compound  symmetry  case  functional  remark  result  measured
interstitial hydrogen in amorphous indium gallium zinc oxide (In:Ga:Zn = 4:1:1)  -  S6 (174-atom structural model)  HSE06 (relaxed in HSE06)  a learned potential made the glass; not checked against measurements; the RPA puts such levels lower in energy  (+1/-1) transition level below the conduction band minimum (most stable site for each charge state, hydride only for charge -1) -1.27 eV; CTL (+1/-1) depth from the CBM, most stable site at each charge -0.54 eV  -
gas-phase dissociation Hf(MeCp)2Me⁻ → Hf(MeCp)2 + CH3⁻  -  -  ωB97M-V//ωB97X-D3(BJ)  not checked against measurements; a ground state's spin is unsure  reaction energy for dissociation at 0 K 3.44 eV  -
low-density amorphous InGaZnO4 (5.53 g/cm³)  -  Ga atom (neighbours O at 1.81, 1.83 and 1.88 Å; H at 1.65 Å; nearest metal Ga at 3.11 Å; 1.65 Å from the defect) at an O vacancy holding one H (charge +1; as H on metal; the missing O was bonded to 3 In and 1 Ga; nearest metals Ga at 1.9 Å, In at 2.2 Å, In at 2.4 Å, In at 2.6 Å and Zn at 3.3 Å)  LAK ΔSCF on r²SCAN geometries  not checked against measurements; a learned potential made the glass; includes a lasting rearrangement of the glass; without the cell's charged background, about 0.2 eV higher per unit of positive charge  Ga 2p core-level binding energy shift relative to the Ga average in the defect-free film -0.09 eV  -
splitting of the Ge–Ge bond of the SiGe model cluster GeH(GeH3)(SiH3)-GeH3 in water with OH⁻ as the etching species  -  3 extra explicit H2O, [etchant] = 1 M, direct route, no adduct  ωB97M-V/C-PCM//B3LYP-D4  this method missed its lab check  G_rel of the reactant complex (RC) at 25 °C, with the infinitely separated reactants set to zero 37.5 kJ/mol; free-energy barrier from the infinitely separated reactants to the first TS at 25 °C (Ge–O bond formation, Ge–Ge bond rupture and H transfer) 84.1 kJ/mol; intermediate free energy referenced to the free reactants (bond broken, entering group bonded to the centre, 25 °C) 84.1 kJ/mol; relative Gibbs energy of TS2 (hydrogen transfer, 25 °C, separated reactants as zero) 107.1 kJ/mol; relative free energy of the product complex (PC) at 25 °C, with the sum of the isolated reactants set to zero 49.0 kJ/mol  -
a Ga dangling bond (backed by three N) near the interface of SiO2 on the polar faces of Al0.25Ga0.75N  -  0.6 Å into the Al0.25Ga0.75N from interface 1, the metal face, (0001), of Al0.25Ga0.75N against SiO2, total charge 0, reaction: Ga• + H2 → Ga-H + H  HSE06  one path at one site in one model; the H2 is bound to the site; the released atom ends up bonded, not free; not checked against measurements  relative energy of the initial state (zero: separated neutral dangling bond and H2 gas molecule) -0.23 eV; saddle-point energy relative to the neutral dangling bond and H2 at infinite separation 1.07 eV; EFS relative to neutral DB + H2(g) -0.13 eV; ΔE of reaction, isolated reactants to isolated products 1.20 eV  -
H-transfer step from adsorbed CH3N(CH)CH3 to the W(110) surface, CH3N(CH)CH3* → CH3N(C)CH3* + H*  -  -  harmonic transition-state theory on rev-vdW-DF2  this method missed its lab check on barriers  log10(kf/s⁻¹) at 200 °C 10.2; log10(kf/s⁻¹) at 300 °C 10.8; log10(kf/s⁻¹) at 400 °C 11.2; log10 kb (s⁻¹ per site, unit coverages) at 300 °C 4.7  -
Si–N scission by H3PO4(aq) at Si(OH)2-NH in cyclo-Si(OH)2NH(SiH2NH) (Si3N4 cluster model)  -  3 extra explicit H2O, [etchant] = 1 M, associative pathway  ωB97M-V/SMD//B3LYP-D4  this method missed its lab check  E_elec(RC) rel. to isolated reactants -70.0 kJ/mol; adduct-intermediate electronic energy measured from the reactants at infinite separation -129.8 kJ/mol; electronic energy of the second saddle point (Si-N breaking) relative to the separated-reactant asymptote -122.5 kJ/mol; electronic energy of the product complex relative to the isolated reactants -194.5 kJ/mol  -
clean Si(001)-2×1 at an in-plane strain of −1.5%  -  neutral Ga atom on Si's site, 2.29 nm² surface cell  r²SCAN+rVV10  -  avg. Ga-host bond length (top atomic layer) 2.37 angstrom; average gallium–host bond length (gallium in the second atomic layer) 2.40 angstrom; mean length of the Ga atom's bonds to the host (in the third atomic layer (between the dimer rows)) 2.38 Å; mean length of the Ga atom's bonds to the host (in the third atomic layer (under a dimer row)) 2.54 Å; d_avg of the Ga–host bonds with Ga in atomic layer 6 2.37 angstrom; mean length of the Ga atom's bonds to the host (in the ninth atomic layer) 2.37 Å  -
cleavage of the Ni(CO)3–H2O bond in gas-phase Ni(CO)3(OH2)  -  -  PBE0-D3(BJ)//ωB97X-D3(BJ)  not checked against measurements  BDE at 0 K 0.19 eV  -
the gas-phase ligand exchange WF6 + Si2H6 → WHF5 + SiH3SiH2F  -  -  PW6B95-D3(BJ)//ωB97X-D3(BJ)  not checked against measurements  activation enthalpy at 298 K relative to the separated reactants on the singlet surface 102.4 kJ/mol  -
H-transfer step from adsorbed AlHCl2 to the Mo(110) surface, AlHCl2* → AlCl2* + H*  -  -  harmonic transition-state theory on rev-vdW-DF2  this method missed its lab check on barriers  log10(kf/s⁻¹) at 200 °C 12.6; log10(kf/s⁻¹) at 300 °C 12.7; log10(kf/s⁻¹) at 400 °C 12.8; log10 kb (s⁻¹ per site, unit coverages) at 300 °C 10.8; log10 of the fraction of gas-phase collisions with the surface that lead to reaction at 300 °C 0.0  -
the gas-phase ion-pair formation e⁻ + Ru(allyl)I(CO) → RuI(CO)⁻ + allyl⁺ + e⁻  -  -  ωB97M-V//ωB97X-D3(BJ)  not checked against measurements  thermodynamic energy threshold E_thr at 0 K 8.59 eV  -
extra H atom at an interstitial site near the amorphous HfO2/amorphous Al2O3 interface  -  on the a-Al2O3 side, 4.6 Å from interface 2, bonds: 1 O at charge +1, 2 Al at charge -1  TASK  one site in one model; a metastable level in HSE06; the same calculation in HSE06 missed its lab check  E(+1/0) − EV, with EV of amorphous HfO2 4.86 eV; E(0/-1) − EV, with EV of amorphous HfO2 1.60 eV  -
glassy In2O3  -  In atom (bonded to 5 O; 3.99 Å from the defect) at interstitial H (charge +1; as a hydroxyl; nearest metals In at 2.5 Å, In at 2.5 Å, In at 2.7 Å, In at 2.8 Å and In at 2.9 Å)  HSE06 on r²SCAN geometries  such values missed their lab check, which had only other elements; a learned potential made the glass  quadrupole coupling constant C_Q of ¹¹⁵In -115 MHz  -
gas-phase reaction TeMePh → TeMe + Ph  -  -  a collision-limit estimate on ωB97M(2)//PBE0-D3(BJ)  not checked against measurements; spin-orbit coupling is treated only roughly  log₁₀ of the upper-bound high-pressure-limit rate coefficient in s⁻¹ at 200 °C -11.6; log₁₀ of the upper-bound high-pressure-limit rate coefficient in s⁻¹ at 300 °C -6.4; log₁₀ of the upper-bound high-pressure-limit rate coefficient in s⁻¹ at 400 °C -2.8  -
SiO2(101) surface (α-cristobalite) bearing 4.9 OH/nm² as single silanols  -  reaction O-MoOCl3* + H → O-MoOCl2* + HCl (ligand's removal by a hydrogen atom; following O-H* + MoOCl4 → O-MoOCl3* + HCl; the grafted Mo is bonded to one O of the surface), 1.63 nm² surface cell  r²SCAN+rVV10  not checked against measurements  energy change on going from the separated reactants to the separated products -2.14 eV  -
cobalt-doped Hf0.5Zr0.5O2 in the polar Pca2_1 phase, Co on 9.38% of cation sites with compensating V_O on 4.69% of O sites  -  fully relaxed, single Zr15Hf14Co3O61 SQS  r²SCAN+rVV10  -  average low-frequency dielectric constant at constant strain 24.9; static dielectric tensor component ε11 at fixed strain, with 1 along the long axis a 20.3; constant-strain static dielectric constant, b-axis component 24.7; static dielectric constant parallel to the polarization axis c at constant strain 29.7  -
AlH2F adsorbed on the Ir (111) facet  -  -  r²SCAN+rVV10//rev-vdW-DF2  the same calculation in rev-vdW-DF2 missed its lab check; a bond is so stretched that an adsorbate may be little more than its pieces  adsorption energy E_ads (negative = bound) -4.71 eV; ΔEf (vs. Al(s), HF(g), H2(g)) -5.03 eV  -
antiperovskite TlSc3C  -  -  r2SCAN  -  lattice parameter along the a axis 4.536 angstrom  a = 4.517 Å (cubic antiperovskite)
the aqueous oxidation of the Si-H bond of Si(OH)2F-H by peracetic acid  -  3 further explicit waters, etchant at 1 mol/L, multistep oxidation  r²SCAN-D4/SMD//B3LYP-D4  this method missed its lab check  Gibbs free energy barrier at 25 °C (largest rise from the reactants or any preceding minimum) 38.2 kJ/mol; log10 of the per-bond transition state theory rate in s⁻¹ at 25 °C in 1 M etchant 6.1  -
hydroxylated m-ZrO2(-111) surface (4.5 bridging OH/nm²)  -  bis(ethylcyclopentadienyl)ruthenium adsorbed on a full inhibitor layer of trimethoxy(propyl)silane (bound by Si(nPr)(OMe)3 + H* → SiC5H13O2* + CH4O; 2.3 per nm²), 1.33 nm² supercell  rev-vdW-DF2//r²SCAN+rVV10  not checked against measurements; includes a rearrangement of the surface  E_ads of the molecule (negative = bound) -0.57 eV  -
dissociation of adsorbed Ti(C2H5)F3 into adsorbed Ti(C2H4)F3 and an adsorbed H atom on Al-terminated γ-TiAl(110)  -  -  r²SCAN+rVV10//rev-vdW-DF2  this method puts whole depositions too far uphill; the slab's lower magnetic state isn't used  reaction energy relative to isolated adsorbed species, without coadsorbate interactions 0.26 eV  -
the aqueous equilibrium [VOCl2(H2O)3]⁺ ⇌ [VOCl2(OH)(H2O)2] + H⁺  -  -  ωB97M-V/SMD//B3LYP-D4 with 12 explicit outer waters  this method missed its lab check; the method's mean absolute error on like measurements is 1.6 log units; a species may have a lower form  dissociation constant (pKa, 25 °C) -5.4; standard Gibbs free energy of reaction at 25 °C -30.8 kJ/mol  -
H-Si(100) (2×1, singly terminated dimer atoms) relative to a-SiO2 at a surface OH coverage of 4.1 nm⁻²  -  initial uptake of (benzene)(1,3-cyclohexadiene)ruthenium with no inhibitor, precursor pressure of 10 Pa  transition-state theory on optB88-vdW//r²SCAN+rVV10 (no better than guessing on published processes)  r2SCAN+rVV10 missed its lab check on sticking probabilities; first steps on ideal surfaces, not a film's selectivity; one patch of a glass that a learned potential made; the limits are for a further step that takes 1 s or no time; the slab has a lower form; this approach missed its lab check on selectivity; uptake on H-terminated Si may be too low; uptake on SiO2 may be too low  lower limit on log10 of the uptake rate on H-terminated Si normalized to that on SiO2 at 150 °C -12.9; lower limit on log10 of the uptake rate on H-terminated Si normalized to that on SiO2 at 250 °C -12.3; lower limit on log10 of the uptake rate on H-terminated Si normalized to that on SiO2 at 350 °C -10.2; upper-bound log10 relative uptake rate on H-passivated Si with respect to SiO2 at 150 °C -6.1; upper-bound log10 relative uptake rate on H-passivated Si with respect to SiO2 at 250 °C -2.2; upper-bound log10 relative uptake rate on H-passivated Si with respect to SiO2 at 350 °C 0.5  -
InCuY  P-62m  structure optimized with r2SCAN  r²SCAN+SOC + Boltzmann transport with a constant mean free path  the same calculation in r2SCAN missed its lab check; so anisotropic that a polycrystal's value can lie far from the mean  1/(e·abs(mean RH)) at 295 K 0.894 ×10²² cm⁻³; carrier Hall mobility normalised to a mean free path of 1 nm at 295 K 3.56 cm²/(V s)  -
an isolated pair of neutral Hf and Ir atoms  -  lowest electronic state found, classical scattering by the repulsive part of the potential, by centre-of-mass energy  scalar-relativistic Hartree-Fock  not checked against measurements  transport cross section at 100 eV 5.08 Å²; transport cross section at 300 eV 3.48 Å²; transport cross section at 1000 eV 2.13 Å²; transport cross section at 3000 eV 1.27 Å²  -
alpha-Al2O3  R-3c  Ca on Al's site, net spin 3 μB at charge +2 and 2 μB at charge +1  r2SCAN  the spin is unsure; one charge would lose its carrier to a band; this method missed its lab check  (2+/1+) charge transition level above the VBM -0.26 eV; (2+/1+) charge transition level below the CBM 7.41 eV  -
cubic GaAs  -  point defect I_As, q = +2, defect density 1×10²⁰ cm⁻³, RTA at 300 K, without phonon-carrier scattering  HSE06 (partly with r²SCAN force constants) + T-matrix and Boltzmann transport  the same calculation in r2SCAN missed its lab check on dopants that give free carriers; the defect's scattering is probably a little low  phonon frequency at 50% cumulative lattice thermal conductivity 1.3 THz; phonon mean free path at 50% cumulative thermal conductivity 270 nm  -
perovskite SrTiO3 with 1 In for Ti and 1 Ta for Ti in 4 formula units  -  lowest arrangement found, stress-free, space group P1, pseudocubic axes a ≤ b ≤ c  PBEsol  the same calculation in r2SCAN+rVV10 missed its lab check; the cell is polar, so this may be a frozen ferroelectric's response; omits the quantum motion that keeps real SrTiO3 non-polar  frequency of the a-polarised soft phonon 115 cm⁻¹; ω_soft (E ∥ b) 36 cm⁻¹; soft-mode frequency ωs in the c direction 85 cm⁻¹; soft-mode fraction of the ionic dielectric constant along a 0.11; soft-mode dielectric strength normalised to the sum over all polar phonons (E ∥ b) 0.20; soft-mode share of the c-axis lattice permittivity 0.13  -
polar orthorhombic (Pca21) ZrO2 with In on 6.25% of the cation sites and compensating vacancies on 1.56% of the O sites  -  (111) film at 0% biaxial strain, one quasi-random Zr30In2O63 cell, single domain, axis 1 the long one and 3 along the polarization as counted from fluorite  LDA  not checked against measurements  d33,f along the film normal -1.53 pm/V  -
amorphous mixed oxide of indium, gallium and zinc in the atomic proportions 2:1:1  -  O atom (neighbours Ga at 1.98 Å (which has 4 O), In at 2.12 Å (5 O), Zn at 2.15 Å (5 O), In at 2.19 Å (6 O); 3.67 Å from the defect) at interstitial H (charge -1; as H on metal; nearest metals Ga at 1.8 Å, In at 2.0 Å, Zn at 2.5 Å, In at 3.1 Å and Ga at 3.2 Å)  r2SCAN  such values missed their lab check; a learned potential made the glass; usually not the lowest form at this charge; the sign means little, as η is near 1  nuclear quadrupole coupling constant C_Q of ¹⁷O 1.83 MHz; quadrupolar asymmetry 0.86  -
amorphous Si3N4 with 4.3 NH2 and 4.3 NH per nm²  -  reaction NH2* + aniline → NHPh* + NH3 (surface group's replacement), 1.16 nm² supercell  HSE06-D3(BJ)//r²SCAN+rVV10  not checked against measurements; a lower path may exist; its edge-sharing tetrahedra may be unusually reactive; one patch of a glass that a learned potential made  E(TS) − E(adsorbed reactants) 1.86 eV; ETS relative to the separated reactants 0.88 eV; back-reaction barrier from the surface-bound products 1.75 eV; overall energy barrier including desorption (largest rise from any state to a subsequent one) 1.86 eV  -